Computed values

According to DFT (r2SCAN), TaRh5Ga4 (P4/mmm) has a unit-cell edge length a of 2.941 Å, a c lattice constant of 16.09 Å, a mass per unit volume of 11.63 g/cc, a mean nearest-neighbor separation of 2.594 Å and a shortest interatomic distance d_min of 2.568 Å.